a collision-limit estimate on CCSD(T)//PBE0-D3(BJ) with Lindemann falloff run on gas-phase reaction Ir(Me-amd)(CO)2 → Ir(Me-amd)(CO) + CO, Me-amd: N,N'-dimethylacetamidinate (remark: not checked against measurements) finished: log10 of the upper-bound first-order rate constant (s⁻¹) at 300 °C under 100 Pa of N2 = -6.5
a collision-limit estimate on CCSD(T)//PBE0-D3(BJ) with Lindemann falloff run on gas-phase reaction CH3CHCHN(CH3)CH3 → CH3CHCHNCH3 + CH3 (remark: not checked against measurements) finished: log10 of the upper-bound first-order rate constant (s⁻¹) at 300 °C under 100 Pa of N2 = -6.1
a collision-limit estimate on CCSD(T)//PBE0-D3(BJ) with Lindemann falloff run on gas-phase reaction Al(iPr-amd)(CH3)2 → Al(CH3)2 + iPr-amd, iPr-amd: N,N'-diisopropylacetamidinate (remark: not checked against measurements) finished: log10 of the upper-bound first-order rate constant (s⁻¹) at 300 °C under 100 Pa of N2 = -26.2
a collision-limit estimate on r2SCAN-D4//PBE0-D3(BJ) with Lindemann falloff run on the gas-phase reaction CH3NCNCH3 → CH3NC + CH3N (remark: not checked against measurements; the products need a change of spin) finished: log10 of the upper-bound first-order rate constant (s⁻¹) at 300 °C under 100 Pa of N2 = -12.6
a collision-limit estimate on PBE0-D3(BJ) with Lindemann falloff run on the gas-phase reaction Al(N(CH3)2)2I → Al(N(CH3)2)I + N(CH3)2 (remark: not checked against measurements) finished: log10 of the upper-bound first-order rate constant (s⁻¹) at 300 °C under 100 Pa of N2 = -12.0
a collision-limit estimate on ωB97M(2)//PBE0-D3(BJ) with Lindemann falloff run on gas-phase reaction Al(C2H5)2Cp → Al(C2H5)(CH2)Cp + CH3 (remark: not checked against measurements) finished: log10 of the upper-bound first-order rate constant (s⁻¹) at 300 °C under 100 Pa of N2 = -12.8
a collision-limit estimate on PBE0-D3(BJ) with Lindemann falloff run on the gas-phase reaction Al(CH2CHCH2)Cl2 → Al(CH2CHCH2)Cl + Cl (remark: not checked against measurements) finished: log10 of the upper-bound first-order rate constant (s⁻¹) at 300 °C under 100 Pa of N2 = -25.9
a collision-limit estimate on ωB97M-V//PBE0-D3(BJ) with Lindemann falloff run on the gas-phase reaction TiI4 → TiI3 + I (remark: not checked against measurements; unsure, as CCSD(T) disagrees) finished: log10 of the upper-bound first-order rate constant (s⁻¹) at 300 °C under 100 Pa of N2 = -2.7
a collision-limit estimate on ωB97M-V//PBE0-D3(BJ) with Lindemann falloff run on gas-phase reaction Al(CH3CH(CH2)CH3)Cl2 → Al(CH3CH(CH2)CH3)Cl + Cl (remark: not checked against measurements) finished: log10 of the upper-bound first-order rate constant (s⁻¹) at 300 °C under 100 Pa of N2 = -29.3
a collision-limit estimate on ωB97M(2)//PBE0-D3(BJ) with Lindemann falloff run on gas-phase reaction CH3CHCO → CH3CH + CO (remark: not checked against measurements; the products need a change of spin) finished: log10 of the upper-bound first-order rate constant (s⁻¹) at 300 °C under 100 Pa of N2 = -10.9
a collision-limit estimate on PBE0-D3(BJ) with Lindemann falloff run on gas-phase reaction Al(CH3CH(CH2)CH3)2(CH3O) → Al(CH3CH(CH2)CH3)(CH3CHCH2)(CH3O) + CH3 (remark: not checked against measurements) finished: log10 of the upper-bound first-order rate constant (s⁻¹) at 300 °C under 100 Pa of N2 = -9.5
a collision-limit estimate on r2SCAN-D4//PBE0-D3(BJ) with Lindemann falloff run on the gas-phase reaction Zn(iPr-amd)(C2H5) → Zn(iPr-amd) + C2H5, iPr-amd: N,N'-diisopropylacetamidinate (remark: not checked against measurements) finished: log10 of the upper-bound first-order rate constant (s⁻¹) at 300 °C under 100 Pa of N2 = -3.8
a collision-limit estimate on ωB97M(2)//PBE0-D3(BJ) with Lindemann falloff run on gas-phase reaction CH3C(CH2)NCH2 → CH2CNCH2 + CH3 (remark: not checked against measurements) finished: log10 of the upper-bound first-order rate constant (s⁻¹) at 300 °C under 100 Pa of N2 = -15.3
a collision-limit estimate on CCSD(T)//PBE0-D3(BJ) with Lindemann falloff run on gas-phase reaction Al(MeCp)I2 → AlI2 + MeCp (remark: not checked against measurements) finished: log10 of the upper-bound first-order rate constant (s⁻¹) at 300 °C under 100 Pa of N2 = -9.4
a collision-limit estimate on CCSD(T)//PBE0-D3(BJ) with Lindemann falloff run on the gas-phase reaction Al(CH3CH(CH2)CH3)I2 → AlI2 + CH3CH(CH2)CH3 (remark: not checked against measurements) finished: log10 of the upper-bound first-order rate constant (s⁻¹) at 300 °C under 100 Pa of N2 = -9.6
a collision-limit estimate on PBE0-D3(BJ) with Lindemann falloff run on gas-phase reaction MoO2 → MoO + O (remark: not checked against measurements) finished: log10 of the upper-bound first-order rate constant (s⁻¹) at 300 °C under 100 Pa of N2 = -44.8
a collision-limit estimate on ωB97M(2)//PBE0-D3(BJ) with Lindemann falloff run on the gas-phase reaction RuF3 → RuF2 + F (remark: not checked against measurements; spin-orbit coupling is treated only roughly) finished: log10 of the upper-bound first-order rate constant (s⁻¹) at 300 °C under 100 Pa of N2 = -15.6
a collision-limit estimate on PBE0-D3(BJ) with Lindemann falloff run on gas-phase reaction Rh2Cl2(CO)4 → Rh2Cl2(CO)3 + CO (remark: not checked against measurements) finished: log10 of the upper-bound first-order rate constant (s⁻¹) at 300 °C under 100 Pa of N2 = -1.2
a collision-limit estimate on CCSD(T)//PBE0-D3(BJ) with Lindemann falloff run on gas-phase reaction SiBr3Cl → SiBr3 + Cl (remark: not checked against measurements) finished: log10 of the upper-bound first-order rate constant (s⁻¹) at 300 °C under 100 Pa of N2 = -22.9
a collision-limit estimate on r2SCAN-D4//PBE0-D3(BJ) with Lindemann falloff run on gas-phase reaction Al(MeCp)I2 → Al(MeCp)I + I (remark: not checked against measurements) finished: log10 of the upper-bound first-order rate constant (s⁻¹) at 300 °C under 100 Pa of N2 = -10.6
a collision-limit estimate on ωB97M-V//PBE0-D3(BJ) with Lindemann falloff run on gas-phase reaction PtF4 → PtF3 + F (remark: not checked against measurements; spin-orbit coupling is treated only roughly) finished: log10 of the upper-bound first-order rate constant (s⁻¹) at 300 °C under 100 Pa of N2 = -9.5
a collision-limit estimate on ωB97M(2)//PBE0-D3(BJ) with Lindemann falloff run on the gas-phase reaction CF2CO → CF2 + CO (remark: not checked against measurements) finished: log10 of the upper-bound first-order rate constant (s⁻¹) at 300 °C under 100 Pa of N2 = 6.9
a collision-limit estimate on ωB97M(2)//PBE0-D3(BJ) with Lindemann falloff run on gas-phase reaction Al(hfac)Cl2 → AlCl2 + hfac, hfac: hexafluoroacetylacetonate (remark: not checked against measurements) finished: log10 of the upper-bound first-order rate constant (s⁻¹) at 300 °C under 100 Pa of N2 = -30.9
a collision-limit estimate on r2SCAN-D4//PBE0-D3(BJ) with Lindemann falloff run on gas-phase reaction cyclo[CH(CH2CH3)CH2CH2CH2CH2] → cyclo[CH(CH2)CH2CH2CH2CH2] + CH3 (remark: not checked against measurements) finished: log10 of the upper-bound first-order rate constant (s⁻¹) at 300 °C under 100 Pa of N2 = -11.3